Calculated properties

Within DFT (r2SCAN), Cu3SiSe2S2 (#5) is found to have a spectral extent of optical hyperbolicity of 0.00 eV and a mean imaginary dielectric constant ε₂ due to interband transitions at wavelengths of 800 to 2500 nm of 5.0.
NiCu4Zn3 (#12) was studied in DFT (r2SCAN), where its spectral extent of optical hyperbolicity equals 0.00 eV and its mean imaginary dielectric constant ε₂ due to interband transitions at wavelengths of 800 to 2500 nm equals 37.
Y3MgAl8 (R3m) was studied in DFT (r2SCAN), where its spectral extent of optical hyperbolicity equals 0.00 eV and its mean imaginary dielectric constant ε₂ due to interband transitions at wavelengths of 800 to 2500 nm equals 45.
Within DFT (r2SCAN), Ba2CuAu6Bi (#12) is found to have a spectral extent of optical hyperbolicity of 0.00 eV and a mean imaginary dielectric constant ε₂ due to interband transitions at wavelengths of 800 to 2500 nm of 32.
Within DFT (r2SCAN), Sc5ZrPd6 (#71) is found to have a spectral extent of optical hyperbolicity of 0.00 eV and a mean imaginary dielectric constant ε₂ due to interband transitions at wavelengths of 800 to 2500 nm of 13.
Ag5Ga7 (C2/m) was studied in DFT (r2SCAN), where its spectral extent of optical hyperbolicity equals 0.00 eV and its mean imaginary dielectric constant ε₂ due to interband transitions at wavelengths of 800 to 2500 nm equals 76.
Pd5AuIn6 (#65) was studied in DFT (r2SCAN), where its spectral extent of optical hyperbolicity equals 0.00 eV and its mean imaginary dielectric constant ε₂ due to interband transitions at wavelengths of 800 to 2500 nm equals 12.
Sr2Pd7Al12 (P-6) was studied in DFT (r2SCAN), where its spectral extent of optical hyperbolicity equals 0.00 eV and its mean imaginary dielectric constant ε₂ due to interband transitions at wavelengths of 800 to 2500 nm equals 37.